| Compound | System | Method | Remark | ΔEB(Zr 3d) relative to ZrF4 vapor (solid referred to the Fermi level, vapor to the vacuum level) [eV] |
|---|---|---|---|---|
| O-enriched TiN(001)/monoclinic ZrO2(010)/TiN(001) heterostructure (O excess of 5.5 nm⁻²) | Zr atom (bonded to 8 O at 2.10 to 2.53 Å; bonded to the added O; 2.9 Å into the monoclinic ZrO2(010) from the electrode's outer plane) at interstitial O (2.5 Å into the monoclinic ZrO2(010) from the electrode's outer plane) in a stack | LAK ΔSCF on r2SCAN geometries | atoms' shifts narrowly missed their lab check; one small model of the interface; includes a wider rearrangement of the stack; atoms move off their sites; a final state screened by an electron from the metal, up to 1 eV under the poorly screened one; the oxide's binding energies are probably too high | -8.65 |
| TiN(111)/o-Hf0.5Zr0.5O2/TiN(111) heterostructure with extra O at an areal density of 5.6 nm⁻² | Zr atom (bonded to 7 O at 2.00 to 2.53 Å and 1 N at 2.39 Å; bonded to the added N; 2.8 Å into the orthorhombic Hf0.5Zr0.5O2 from the electrode's outer plane that the polarization points away from) at interstitial N (1.4 Å outside the electrode's outer plane that the polarization points away from) in a stack | LAK ΔSCF on r2SCAN geometries | atoms' shifts narrowly missed their lab check; one small model of the interface; the oxide has a head-to-head domain wall; includes a wider rearrangement of the stack; atoms move off their sites; a final state screened by an electron from the metal, up to 1 eV under the poorly screened one; the oxide's binding energies are probably too high | -9.28 |